Relaxed structures from a DFT study of Li at the Σ3 (111)[1-10] symmetric tilt grain boundary in fcc Cu

They can include metastable forms and reference structures, such as a clean host or a free molecule. Learned potentials proposed many of the starting structures, and made any amorphous part.

A periodic cell (143 Cu and 1 Li atoms), relaxed in r2SCAN with the first 12 atoms held:
144
Lattice="7.5851 -4.3793 0 7.5851 4.3793 0 0 0 24.7719" pbc="T T T"
Cu 5.057 -2.19 0
Cu 7.585 -2.19 0
Cu 10.113 -2.19 0
Cu 1.264 0 0
Cu 3.793 0 0
Cu 6.321 0 0
Cu 8.849 0 0
Cu 11.378 0 0
Cu 13.906 0 0
Cu 5.057 2.19 0
Cu 7.585 2.19 0
Cu 10.113 2.19 0
Cu 6.315 -2.916 2.067
Cu 8.843 -2.916 2.067
Cu 2.522 -0.726 2.067
Cu 5.051 -0.726 2.068
Cu 7.579 -0.726 2.068
Cu 10.107 -0.726 2.067
Cu 12.635 -0.726 2.068
Cu 3.786 1.464 2.067
Cu 6.314 1.464 2.067
Cu 8.843 1.464 2.067
Cu 11.371 1.464 2.067
Cu 7.579 3.653 2.067
Cu 7.573 -3.643 4.13
Cu 3.78 -1.452 4.129
Cu 6.309 -1.453 4.13
Cu 8.837 -1.453 4.129
Cu 11.365 -1.453 4.13
Cu 2.516 0.737 4.13
Cu 5.045 0.737 4.129
Cu 7.573 0.737 4.13
Cu 10.101 0.737 4.129
Cu 12.63 0.737 4.13
Cu 6.309 2.927 4.129
Cu 8.837 2.926 4.13
Cu 5.039 -2.179 6.191
Cu 7.569 -2.18 6.193
Cu 10.097 -2.18 6.193
Cu 1.248 0.009 6.193
Cu 3.776 0.009 6.193
Cu 6.305 0.009 6.194
Cu 8.833 0.008 6.191
Cu 11.362 0.01 6.194
Cu 13.89 0.01 6.193
Cu 5.042 2.2 6.191
Cu 7.569 2.199 6.193
Cu 10.098 2.199 6.193
Cu 6.296 -2.905 8.249
Cu 3.777 1.474 8.25
Cu 8.829 -2.908 8.256
Cu 2.507 -0.718 8.256
Cu 5.035 -0.718 8.258
Cu 7.565 -0.72 8.258
Cu 10.093 -0.72 8.258
Cu 12.623 -0.718 8.258
Cu 6.302 1.473 8.258
Cu 8.829 1.466 8.25
Cu 11.356 1.473 8.258
Cu 7.565 3.662 8.256
Cu 7.553 -3.631 10.311
Cu 8.823 -1.459 10.328
Cu 3.755 -1.438 10.327
Cu 6.29 -1.444 10.318
Cu 11.357 -1.445 10.318
Cu 2.508 0.748 10.312
Cu 5.034 0.748 10.318
Cu 7.562 0.741 10.318
Cu 10.086 0.741 10.318
Cu 12.613 0.749 10.318
Cu 6.307 2.942 10.328
Cu 8.824 2.929 10.312
Cu 5.023 -2.17 12.387
Cu 7.543 -2.165 12.386
Cu 10.091 -2.166 12.387
Li 1.233 0.018 12.386
Cu 3.772 0.023 12.387
Cu 6.29 0.019 12.387
Cu 8.818 0.015 12.387
Cu 11.346 0.018 12.387
Cu 13.864 0.024 12.386
Cu 5.028 2.209 12.387
Cu 7.553 2.197 12.387
Cu 10.083 2.196 12.387
Cu 8.824 -1.459 14.445
Cu 3.756 -1.438 14.445
Cu 6.307 2.941 14.446
Cu 7.554 -3.632 14.461
Cu 6.292 -1.445 14.455
Cu 11.357 -1.445 14.455
Cu 2.509 0.747 14.461
Cu 5.035 0.748 14.456
Cu 7.562 0.741 14.455
Cu 10.087 0.74 14.456
Cu 12.614 0.748 14.455
Cu 8.825 2.928 14.461
Cu 6.297 -2.905 16.523
Cu 8.83 -2.909 16.517
Cu 2.508 -0.718 16.517
Cu 5.035 -0.718 16.515
Cu 7.566 -0.72 16.514
Cu 10.093 -0.72 16.515
Cu 12.624 -0.718 16.514
Cu 3.778 1.474 16.523
Cu 6.303 1.472 16.515
Cu 8.83 1.466 16.523
Cu 11.357 1.473 16.515
Cu 7.566 3.661 16.517
Cu 5.039 -2.179 18.582
Cu 7.569 -2.18 18.58
Cu 10.098 -2.18 18.58
Cu 1.248 0.009 18.58
Cu 3.776 0.009 18.579
Cu 6.305 0.009 18.579
Cu 8.833 0.007 18.582
Cu 11.362 0.009 18.579
Cu 13.89 0.009 18.58
Cu 5.042 2.2 18.582
Cu 7.569 2.199 18.58
Cu 10.097 2.199 18.579
Cu 7.573 -3.642 20.643
Cu 3.779 -1.452 20.644
Cu 6.308 -1.453 20.643
Cu 8.837 -1.453 20.643
Cu 11.365 -1.453 20.643
Cu 2.516 0.737 20.643
Cu 5.044 0.737 20.643
Cu 7.573 0.738 20.643
Cu 10.101 0.737 20.643
Cu 12.629 0.737 20.643
Cu 6.309 2.927 20.643
Cu 8.837 2.927 20.643
Cu 6.314 -2.916 22.705
Cu 8.842 -2.915 22.705
Cu 2.521 -0.725 22.705
Cu 5.05 -0.726 22.705
Cu 7.578 -0.726 22.705
Cu 10.106 -0.726 22.705
Cu 12.634 -0.726 22.704
Cu 3.785 1.464 22.706
Cu 6.314 1.464 22.705
Cu 8.842 1.464 22.705
Cu 11.37 1.464 22.705
Cu 7.578 3.654 22.705

A periodic cell (143 Cu and 1 Li atoms), relaxed in r2SCAN with the first 12 atoms held:
144
Lattice="7.5851 -4.3793 0 7.5851 4.3793 0 0 0 24.7719" pbc="T T T"
Cu 5.057 -2.19 0
Cu 7.585 -2.19 0
Cu 10.113 -2.19 0
Cu 1.264 0 0
Cu 3.793 0 0
Cu 6.321 0 0
Cu 8.849 0 0
Cu 11.378 0 0
Cu 13.906 0 0
Cu 5.057 2.19 0
Cu 7.585 2.19 0
Cu 10.113 2.19 0
Cu 6.315 -2.916 2.067
Cu 8.843 -2.916 2.068
Cu 2.522 -0.726 2.068
Cu 5.05 -0.726 2.066
Cu 7.579 -0.726 2.067
Cu 10.107 -0.727 2.067
Cu 12.635 -0.726 2.068
Cu 3.786 1.464 2.068
Cu 6.314 1.463 2.067
Cu 8.843 1.464 2.068
Cu 11.371 1.464 2.067
Cu 7.579 3.653 2.067
Cu 7.573 -3.642 4.13
Cu 3.781 -1.453 4.13
Cu 6.307 -1.452 4.127
Cu 8.837 -1.453 4.13
Cu 11.366 -1.453 4.13
Cu 2.517 0.737 4.13
Cu 5.045 0.737 4.13
Cu 7.573 0.736 4.13
Cu 10.102 0.735 4.128
Cu 12.63 0.737 4.13
Cu 6.311 2.927 4.128
Cu 8.837 2.926 4.13
Cu 5.039 -2.179 6.195
Cu 7.564 -2.177 6.186
Cu 10.097 -2.181 6.192
Cu 1.248 0.01 6.192
Cu 3.776 0.01 6.192
Cu 6.303 0.01 6.195
Cu 8.834 0.008 6.195
Cu 11.361 0.008 6.195
Cu 13.891 0.01 6.195
Cu 5.045 2.202 6.186
Cu 7.57 2.2 6.195
Cu 10.097 2.194 6.186
Cu 8.822 -2.904 8.248
Cu 2.508 -0.724 8.249
Cu 3.777 1.474 8.249
Cu 6.298 -2.904 8.256
Cu 5.026 -0.712 8.264
Cu 7.56 -0.718 8.256
Cu 10.093 -0.731 8.265
Cu 12.625 -0.718 8.257
Cu 6.303 1.475 8.256
Cu 8.831 1.468 8.257
Cu 11.356 1.468 8.256
Cu 7.575 3.668 8.265
Cu 7.55 -3.634 10.319
Cu 3.772 -1.453 10.319
Cu 6.295 -1.445 10.32
Cu 8.818 -1.437 10.319
Cu 11.357 -1.438 10.319
Li 2.503 0.744 10.325
Cu 5.041 0.744 10.32
Cu 7.56 0.745 10.319
Cu 10.088 0.744 10.32
Cu 12.616 0.744 10.319
Cu 6.295 2.934 10.32
Cu 8.82 2.926 10.319
Cu 5.029 -2.173 12.387
Cu 7.564 -2.178 12.381
Cu 10.082 -2.163 12.396
Cu 1.225 0.014 12.396
Cu 3.77 0.013 12.396
Cu 6.292 0.015 12.387
Cu 8.819 0.021 12.387
Cu 11.345 0.021 12.387
Cu 13.872 0.016 12.387
Cu 5.014 2.201 12.381
Cu 7.551 2.207 12.387
Cu 10.083 2.221 12.381
Cu 7.558 -3.634 14.459
Cu 3.768 -1.449 14.459
Cu 6.298 -1.446 14.452
Cu 8.823 -1.444 14.459
Cu 11.356 -1.444 14.458
Cu 2.504 0.744 14.452
Cu 5.035 0.745 14.459
Cu 7.561 0.744 14.454
Cu 10.089 0.744 14.452
Cu 12.618 0.744 14.454
Cu 6.296 2.933 14.452
Cu 8.825 2.93 14.458
Cu 6.301 -2.908 16.518
Cu 8.831 -2.909 16.516
Cu 2.51 -0.719 16.516
Cu 5.038 -0.719 16.516
Cu 7.565 -0.719 16.518
Cu 10.095 -0.719 16.516
Cu 12.624 -0.719 16.518
Cu 3.774 1.47 16.516
Cu 6.303 1.471 16.518
Cu 8.831 1.469 16.518
Cu 11.359 1.469 16.518
Cu 7.566 3.66 16.516
Cu 5.041 -2.18 18.581
Cu 7.57 -2.181 18.58
Cu 10.098 -2.181 18.579
Cu 1.249 0.009 18.58
Cu 3.777 0.009 18.58
Cu 6.305 0.009 18.581
Cu 8.834 0.009 18.581
Cu 11.361 0.008 18.58
Cu 13.891 0.009 18.581
Cu 5.041 2.199 18.58
Cu 7.57 2.199 18.58
Cu 10.098 2.199 18.58
Cu 7.573 -3.642 20.643
Cu 3.78 -1.452 20.643
Cu 6.308 -1.453 20.643
Cu 8.837 -1.453 20.643
Cu 11.365 -1.453 20.643
Cu 2.516 0.737 20.643
Cu 5.044 0.737 20.643
Cu 7.573 0.737 20.643
Cu 10.101 0.737 20.644
Cu 12.629 0.737 20.643
Cu 6.309 2.927 20.644
Cu 8.837 2.927 20.643
Cu 6.314 -2.916 22.705
Cu 8.842 -2.915 22.705
Cu 2.521 -0.725 22.705
Cu 5.05 -0.726 22.705
Cu 7.578 -0.726 22.705
Cu 10.106 -0.726 22.705
Cu 12.634 -0.726 22.705
Cu 3.785 1.464 22.705
Cu 6.314 1.464 22.705
Cu 8.842 1.464 22.705
Cu 11.371 1.464 22.705
Cu 7.578 3.653 22.705

A slab (144 Cu and 1 Li atoms), relaxed in r2SCAN with the first 12 atoms held:
145
Lattice="7.5851 -4.3793 0 7.5851 4.3793 0 0 0 35.64" pbc="T T F"
Cu 5.057 -2.19 18.85
Cu 7.586 -2.19 18.85
Cu 10.114 -2.19 18.85
Cu 1.265 0 18.85
Cu 3.793 0 18.85
Cu 6.322 0 18.85
Cu 8.85 0 18.85
Cu 11.378 0 18.85
Cu 13.907 0 18.85
Cu 5.057 2.189 18.85
Cu 7.586 2.189 18.85
Cu 10.114 2.189 18.85
Cu 5.055 -2.188 6.481
Cu 7.583 -2.188 6.481
Cu 10.111 -2.188 6.482
Cu 1.262 0.002 6.481
Cu 3.791 0.001 6.481
Cu 6.319 0.001 6.482
Cu 8.847 0.002 6.482
Cu 11.376 0.002 6.482
Cu 13.904 0.002 6.481
Cu 5.055 2.191 6.482
Cu 7.583 2.191 6.482
Cu 10.112 2.191 6.481
Cu 7.582 -3.647 8.523
Cu 3.79 -1.458 8.523
Cu 6.318 -1.458 8.523
Cu 8.846 -1.458 8.523
Cu 11.375 -1.458 8.523
Cu 2.525 0.732 8.523
Cu 5.054 0.732 8.523
Cu 7.582 0.732 8.523
Cu 10.11 0.732 8.523
Cu 12.639 0.732 8.523
Cu 6.318 2.922 8.523
Cu 8.846 2.922 8.523
Cu 6.321 -2.919 10.583
Cu 8.849 -2.919 10.582
Cu 2.529 -0.73 10.582
Cu 5.057 -0.729 10.582
Cu 7.585 -0.729 10.583
Cu 10.113 -0.729 10.583
Cu 12.642 -0.729 10.583
Cu 3.793 1.46 10.583
Cu 6.321 1.46 10.583
Cu 8.849 1.46 10.583
Cu 11.378 1.46 10.583
Cu 7.585 3.65 10.582
Cu 5.056 -2.189 12.648
Cu 7.584 -2.188 12.648
Cu 10.112 -2.188 12.648
Cu 1.263 0.001 12.647
Cu 3.791 0.001 12.648
Cu 6.32 0.001 12.648
Cu 8.848 0.001 12.648
Cu 11.377 0.001 12.648
Cu 13.905 0.001 12.648
Cu 5.056 2.191 12.648
Cu 7.584 2.191 12.648
Cu 10.112 2.191 12.648
Cu 7.583 -3.648 14.714
Cu 3.79 -1.458 14.715
Cu 6.319 -1.458 14.715
Cu 8.847 -1.458 14.715
Cu 11.375 -1.458 14.715
Cu 2.526 0.732 14.714
Cu 5.054 0.732 14.715
Cu 7.583 0.732 14.715
Cu 10.111 0.732 14.715
Cu 12.64 0.732 14.715
Cu 6.319 2.921 14.715
Cu 8.847 2.921 14.714
Cu 6.318 -2.918 16.779
Cu 8.847 -2.918 16.779
Cu 2.525 -0.728 16.779
Cu 5.054 -0.728 16.779
Cu 7.582 -0.728 16.78
Cu 10.111 -0.728 16.78
Cu 12.639 -0.728 16.78
Cu 3.79 1.462 16.779
Cu 6.318 1.462 16.78
Cu 8.847 1.462 16.779
Cu 11.375 1.462 16.779
Cu 7.582 3.651 16.779
Cu 6.321 -2.919 20.92
Cu 8.851 -2.92 20.919
Cu 2.53 -0.73 20.919
Cu 5.058 -0.73 20.92
Cu 7.586 -0.731 20.921
Cu 10.115 -0.731 20.92
Cu 12.643 -0.73 20.92
Cu 3.795 1.46 20.921
Cu 6.323 1.459 20.92
Cu 8.851 1.458 20.921
Cu 11.378 1.459 20.921
Cu 7.586 3.649 20.919
Cu 7.585 -3.649 22.982
Cu 3.794 -1.46 22.985
Cu 6.32 -1.459 22.988
Cu 8.851 -1.461 22.985
Cu 11.382 -1.459 22.988
Cu 2.532 0.73 22.982
Cu 5.062 0.731 22.988
Cu 7.587 0.726 22.988
Cu 10.115 0.726 22.988
Cu 12.641 0.731 22.988
Cu 6.323 2.919 22.985
Cu 8.851 2.917 22.982
Cu 7.583 -2.188 25.048
Cu 10.12 -2.188 25.047
Cu 1.266 -0.001 25.035
Cu 3.8 0.002 25.047
Cu 13.904 0.002 25.048
Cu 7.588 2.184 25.047
Cu 10.116 2.184 25.047
Cu 5.053 -2.187 25.057
Cu 6.323 -0.001 25.064
Cu 8.852 -0.007 25.057
Cu 11.38 -0.001 25.064
Cu 5.065 2.192 25.057
Cu 6.315 -2.915 27.107
Cu 8.849 -2.917 27.086
Cu 2.529 -0.729 27.086
Cu 5.052 -0.727 27.127
Cu 7.585 -0.733 27.127
Cu 10.112 -0.734 27.127
Cu 12.646 -0.727 27.127
Cu 3.797 1.464 27.107
Cu 6.324 1.464 27.127
Cu 8.849 1.455 27.107
Cu 11.373 1.464 27.127
Cu 7.584 3.65 27.086
Cu 7.586 -3.649 29.131
Cu 2.531 0.73 29.132
Cu 8.852 2.918 29.132
Cu 3.777 -1.45 29.181
Cu 6.319 -1.463 29.169
Cu 8.851 -1.48 29.181
Cu 11.384 -1.463 29.169
Cu 5.059 0.734 29.169
Cu 7.592 0.728 29.169
Cu 10.111 0.727 29.169
Cu 12.644 0.735 29.169
Cu 6.34 2.929 29.181
Li 1.268 0 31.243

A slab (144 Cu and 1 Li atoms), relaxed in r2SCAN with the first 12 atoms held:
145
Lattice="7.5851 -4.3793 0 7.5851 4.3793 0 0 0 35.64" pbc="T T F"
Cu 5.057 -2.19 18.85
Cu 7.586 -2.19 18.85
Cu 10.114 -2.19 18.85
Cu 1.265 0 18.85
Cu 3.793 0 18.85
Cu 6.322 0 18.85
Cu 8.85 0 18.85
Cu 11.378 0 18.85
Cu 13.907 0 18.85
Cu 5.057 2.189 18.85
Cu 7.586 2.189 18.85
Cu 10.114 2.189 18.85
Cu 5.055 -2.188 6.481
Cu 7.583 -2.188 6.481
Cu 10.112 -2.188 6.481
Cu 1.262 0.002 6.481
Cu 3.791 0.002 6.481
Cu 6.319 0.001 6.481
Cu 8.847 0.002 6.481
Cu 11.376 0.002 6.482
Cu 13.904 0.002 6.481
Cu 5.055 2.191 6.481
Cu 7.583 2.191 6.482
Cu 10.112 2.191 6.481
Cu 7.582 -3.647 8.523
Cu 3.79 -1.457 8.523
Cu 6.318 -1.458 8.523
Cu 8.846 -1.458 8.523
Cu 11.374 -1.458 8.523
Cu 2.525 0.732 8.523
Cu 5.054 0.732 8.523
Cu 7.582 0.732 8.523
Cu 10.11 0.732 8.523
Cu 12.639 0.732 8.523
Cu 6.318 2.922 8.523
Cu 8.846 2.922 8.523
Cu 6.321 -2.919 10.582
Cu 8.849 -2.919 10.582
Cu 2.528 -0.729 10.582
Cu 5.057 -0.729 10.582
Cu 7.585 -0.729 10.582
Cu 10.113 -0.729 10.582
Cu 12.642 -0.729 10.583
Cu 3.792 1.46 10.582
Cu 6.321 1.46 10.582
Cu 8.849 1.46 10.583
Cu 11.377 1.46 10.582
Cu 7.585 3.65 10.582
Cu 5.055 -2.189 12.648
Cu 7.584 -2.189 12.648
Cu 10.112 -2.188 12.648
Cu 1.263 0.001 12.648
Cu 3.791 0.001 12.648
Cu 6.32 0.001 12.648
Cu 8.848 0.001 12.648
Cu 11.376 0.001 12.648
Cu 13.905 0.001 12.648
Cu 5.055 2.191 12.648
Cu 7.584 2.191 12.648
Cu 10.112 2.191 12.648
Cu 7.583 -3.648 14.715
Cu 3.79 -1.458 14.715
Cu 6.319 -1.458 14.715
Cu 8.847 -1.458 14.715
Cu 11.375 -1.458 14.715
Cu 2.526 0.732 14.714
Cu 5.054 0.732 14.715
Cu 7.583 0.732 14.715
Cu 10.111 0.732 14.715
Cu 12.64 0.732 14.715
Cu 6.319 2.921 14.715
Cu 8.847 2.921 14.715
Cu 6.318 -2.918 16.779
Cu 8.847 -2.918 16.779
Cu 2.525 -0.728 16.779
Cu 5.054 -0.728 16.779
Cu 7.582 -0.728 16.779
Cu 10.111 -0.728 16.779
Cu 12.639 -0.728 16.78
Cu 3.79 1.462 16.779
Cu 6.318 1.462 16.779
Cu 8.847 1.462 16.779
Cu 11.375 1.462 16.779
Cu 7.582 3.651 16.779
Cu 6.322 -2.92 20.92
Cu 8.851 -2.92 20.92
Cu 2.529 -0.731 20.92
Cu 5.057 -0.73 20.92
Cu 7.586 -0.73 20.92
Cu 10.116 -0.73 20.92
Cu 12.645 -0.73 20.92
Cu 3.795 1.46 20.92
Cu 6.322 1.459 20.921
Cu 8.851 1.458 20.92
Cu 11.379 1.459 20.921
Cu 7.587 3.648 20.92
Cu 7.586 -3.651 22.983
Cu 3.793 -1.461 22.988
Cu 6.319 -1.458 22.984
Cu 8.851 -1.459 22.983
Cu 11.383 -1.458 22.985
Cu 2.531 0.729 22.983
Cu 5.058 0.731 22.988
Cu 7.586 0.728 22.988
Cu 10.116 0.728 22.988
Cu 12.644 0.731 22.988
Cu 6.324 2.919 22.988
Cu 8.851 2.914 22.985
Cu 7.582 -2.187 25.039
Cu 10.12 -2.188 25.039
Cu 1.266 -0.006 25.039
Cu 5.055 -2.187 25.057
Cu 3.795 -0.001 25.053
Cu 6.318 0.001 25.057
Cu 8.851 -0.001 25.054
Cu 11.384 0.001 25.057
Cu 13.908 -0.001 25.054
Cu 5.063 2.192 25.057
Cu 7.588 2.184 25.057
Cu 10.115 2.184 25.057
Cu 6.319 -2.915 27.107
Cu 8.849 -2.919 27.07
Cu 2.525 -0.733 27.106
Cu 5.055 -0.728 27.127
Cu 7.58 -0.73 27.107
Cu 10.117 -0.729 27.107
Cu 12.642 -0.728 27.128
Cu 3.794 1.464 27.106
Cu 6.32 1.461 27.125
Cu 8.849 1.459 27.128
Cu 11.377 1.46 27.125
Cu 7.587 3.647 27.107
Cu 7.588 -3.649 29.134
Cu 8.851 -1.462 29.134
Cu 2.53 0.73 29.132
Cu 3.792 -1.458 29.168
Cu 6.334 -1.467 29.181
Cu 11.368 -1.467 29.181
Cu 5.055 0.73 29.168
Cu 7.588 0.726 29.168
Cu 10.114 0.726 29.169
Cu 12.647 0.73 29.169
Cu 6.325 2.921 29.169
Cu 8.851 2.932 29.18
Li 8.862 -2.919 31.247

A slab (143 Cu and 1 Li atoms), relaxed in r2SCAN with the first 12 atoms held:
144
Lattice="7.5851 -4.3793 0 7.5851 4.3793 0 0 0 35.64" pbc="T T F"
Cu 5.057 -2.19 18.85
Cu 7.586 -2.19 18.85
Cu 10.114 -2.19 18.85
Cu 1.265 0 18.85
Cu 3.793 0 18.85
Cu 6.322 0 18.85
Cu 8.85 0 18.85
Cu 11.378 0 18.85
Cu 13.907 0 18.85
Cu 5.057 2.189 18.85
Cu 7.586 2.189 18.85
Cu 10.114 2.189 18.85
Li 1.266 0.004 5.887
Cu 5.064 -2.188 6.486
Cu 7.572 -2.149 6.513
Cu 10.132 -2.148 6.513
Cu 3.835 0 6.513
Cu 6.323 0.004 6.487
Cu 8.851 0.01 6.486
Cu 11.38 0.004 6.487
Cu 13.868 -0.001 6.513
Cu 5.054 2.191 6.486
Cu 7.563 2.161 6.513
Cu 10.139 2.161 6.513
Cu 7.601 -3.654 8.479
Cu 3.787 -1.452 8.53
Cu 6.315 -1.454 8.543
Cu 8.85 -1.462 8.531
Cu 11.385 -1.454 8.543
Cu 2.512 0.725 8.478
Cu 5.062 0.739 8.543
Cu 7.588 0.728 8.543
Cu 10.112 0.728 8.543
Cu 12.638 0.739 8.543
Cu 6.327 2.927 8.531
Cu 8.85 2.943 8.479
Cu 6.332 -2.921 10.582
Cu 8.853 -2.921 10.569
Cu 2.528 -0.726 10.569
Cu 5.058 -0.729 10.594
Cu 7.591 -0.728 10.594
Cu 10.115 -0.729 10.594
Cu 12.647 -0.729 10.594
Cu 3.789 1.458 10.582
Cu 6.324 1.464 10.593
Cu 8.853 1.47 10.582
Cu 11.381 1.464 10.594
Cu 7.592 3.653 10.569
Cu 7.59 -2.189 12.649
Cu 10.113 -2.189 12.648
Cu 1.266 0.002 12.639
Cu 3.791 0 12.648
Cu 13.911 0.001 12.649
Cu 7.587 2.195 12.648
Cu 10.115 2.196 12.649
Cu 5.062 -2.189 12.652
Cu 6.323 0.002 12.653
Cu 8.851 0.007 12.652
Cu 11.38 0.003 12.653
Cu 5.055 2.19 12.652
Cu 7.586 -3.648 14.714
Cu 3.793 -1.458 14.716
Cu 6.322 -1.458 14.716
Cu 8.849 -1.456 14.715
Cu 11.376 -1.458 14.716
Cu 2.526 0.731 14.714
Cu 5.055 0.731 14.716
Cu 7.584 0.734 14.716
Cu 10.114 0.734 14.716
Cu 12.643 0.731 14.716
Cu 6.32 2.922 14.715
Cu 8.849 2.924 14.714
Cu 6.32 -2.918 16.779
Cu 8.848 -2.917 16.78
Cu 2.527 -0.728 16.78
Cu 5.056 -0.728 16.78
Cu 7.584 -0.727 16.78
Cu 10.112 -0.727 16.781
Cu 12.64 -0.728 16.781
Cu 3.79 1.462 16.779
Cu 6.319 1.462 16.781
Cu 8.848 1.463 16.779
Cu 11.377 1.462 16.78
Cu 7.583 3.651 16.78
Cu 6.323 -2.92 20.92
Cu 8.851 -2.92 20.92
Cu 2.53 -0.731 20.92
Cu 5.059 -0.731 20.92
Cu 7.587 -0.731 20.92
Cu 10.115 -0.731 20.92
Cu 12.643 -0.731 20.92
Cu 3.794 1.459 20.921
Cu 6.322 1.459 20.92
Cu 8.851 1.459 20.921
Cu 11.379 1.459 20.92
Cu 7.587 3.648 20.92
Cu 7.588 -3.651 22.985
Cu 3.795 -1.461 22.985
Cu 6.323 -1.461 22.985
Cu 8.852 -1.462 22.985
Cu 11.38 -1.461 22.985
Cu 2.531 0.728 22.985
Cu 5.059 0.728 22.985
Cu 7.587 0.728 22.985
Cu 10.116 0.728 22.985
Cu 12.644 0.728 22.985
Cu 6.323 2.918 22.985
Cu 8.852 2.918 22.985
Cu 8.851 -0.002 25.05
Cu 5.059 2.188 25.05
Cu 5.059 -2.191 25.05
Cu 7.588 -2.191 25.05
Cu 10.116 -2.191 25.05
Cu 1.266 -0.002 25.05
Cu 3.795 -0.001 25.05
Cu 6.323 -0.001 25.051
Cu 11.38 -0.002 25.05
Cu 13.908 -0.002 25.05
Cu 7.587 2.188 25.05
Cu 10.116 2.188 25.05
Cu 6.321 -2.92 27.11
Cu 8.849 -2.92 27.11
Cu 2.528 -0.73 27.11
Cu 5.057 -0.73 27.11
Cu 7.585 -0.73 27.109
Cu 10.113 -0.73 27.109
Cu 12.642 -0.73 27.109
Cu 3.792 1.46 27.11
Cu 6.321 1.46 27.109
Cu 8.849 1.46 27.109
Cu 11.378 1.46 27.109
Cu 7.585 3.649 27.11
Cu 7.588 -3.651 29.151
Cu 3.795 -1.461 29.151
Cu 6.323 -1.461 29.151
Cu 8.852 -1.462 29.151
Cu 11.38 -1.461 29.151
Cu 2.531 0.728 29.151
Cu 5.059 0.728 29.151
Cu 7.588 0.728 29.151
Cu 10.116 0.728 29.151
Cu 12.644 0.728 29.151
Cu 6.323 2.918 29.152
Cu 8.852 2.918 29.151
